{"compound": "LiAgO₂", "space_group": "C2/m, no. 12", "method": "MS-PBEl", "volume [Å³/atom]": 11.2}